## TiMoReS6 in P3m1, at 2 GPa
HSE06 results
net magnetic moment μ: 0.10 μB per atom

## EuCo4P3 in P4/mmm, on the lattice of EuCu4P3
r²SCAN results
net magnetic moment μ: 1.13 μB per atom

## CaNiO2 in P4/mmm, at 4 GPa
r2SCAN-L results
remark: doubtful
net magnetic moment μ: 0.06 μB per atom

## Mo4CoRh in F-43m
TPSS results
net magnetic moment μ: 0.22 μB per atom